Computed values

When the reaction SiH2I2* → SiH2I* + I* on Si-terminated NiSi2(111) precovered with 6.1 I per nm² (1.15 nm² cell) is calculated with rev-vdW-DF2, the I-Si separation at the saddle point for the dissociating bond is 2.82 Å, the transition-state imaginary-mode wavenumber with immobile slab atoms, sign dropped is 137 cm-1, the Bader charge on the adsorbate in the transition state (net) is -0.07 e and the zero-point energy contribution to the forward activation barrier is -0.05 eV.